Task: estimate the r2SCAN result for Zr2Rh5Pt (Pbam).
Answer: number of 4d electrons per zirconium atom in filled states 2.9, Zr 4d-band center vs. E$_{F}$ (occupied states) -2.98 eV, number of 4d electrons per rhodium atom in filled states 8.2, Rh 4d-band center vs. E$_{F}$ (occupied states) -2.62 eV, number of 5d electrons per platinum atom in filled states 8.8 and Pt 5d-band center vs. E$_{F}$ (occupied states) -3.76 eV

Task: estimate the r2SCAN result for Al$_{2}$Ga$_{4}$Y$_{3}$ (C2/m, #12).
Answer: number of 3p electrons per aluminum atom in filled states 2.2 and Al 3p-band center vs. E$_{F}$ (occupied states) -2.80 eV

Task: estimate the r2SCAN+rVV10 result for InAtBr2 (C2/m).
Answer: number of 5s electrons per indium atom in filled states 1.0, centre of gravity of the occupied In 5s states with respect to the top of the valence band -5.58 eV, number of 5p electrons per indium atom in filled states 1.5, number of 6p electrons per astatine atom in filled states 5.1, centre of gravity of the occupied At 6p states with respect to the top of the valence band -1.11 eV and number of 4p electrons per bromine atom in filled states 5.3

Q: What does r2SCAN+rVV10 give for NiPS$_{3}$ (C2/m, #12)?
A: The number of 3d electrons per nickel atom in filled states is 8.5, the centre of gravity of the occupied Ni 3d states with respect to the top of the valence band is -2.18 eV, the number of 3p electrons per phosphorus atom in filled states is 2.9, the number of 3p electrons per sulfur atom in filled states is 4.6 and the centre of gravity of the occupied S 3p states with respect to the top of the valence band is -3.17 eV.

Q: What does r2SCAN give for Zr4AuSnC2 (P-6m2)?
A: The number of 5p electrons per tin atom in filled states is 2.8, the Sn 5p-band center vs. E$_{F}$ (occupied states) is -2.93 eV, the number of 2p electrons per carbon atom in filled states is 3.3 and the C 2p-band center vs. E$_{F}$ (occupied states) is -3.29 eV.

Task: estimate the r2SCAN result for Al$_{2}$CoSc (Cmcm, #63).
Answer: number of 3d electrons per scandium atom in filled states 1.8, Sc 3d-band center vs. E$_{F}$ (occupied states) -1.90 eV, number of 3d electrons per cobalt atom in filled states 8.1, Co 3d-band center vs. E$_{F}$ (occupied states) -1.49 eV, number of 3p electrons per aluminum atom in filled states 2.4 and Al 3p-band center vs. E$_{F}$ (occupied states) -3.03 eV

Q: What does r2SCAN give for CoLa$_{2}$N$_{3}$ (Immm, #71)?
A: The number of 2p electrons per nitrogen atom in filled states is 4.0 and the N 2p-band center vs. E$_{F}$ (occupied states) is -2.61 eV.

Q: What does r2SCAN give for Al$_{5}$CaIr (P4/mmm, #123)?
A: The number of 5d electrons per iridium atom in filled states is 8.2, the Ir 5d-band center vs. E$_{F}$ (occupied states) is -3.60 eV, the number of 3p electrons per aluminum atom in filled states is 2.2 and the Al 3p-band center vs. E$_{F}$ (occupied states) is -3.25 eV.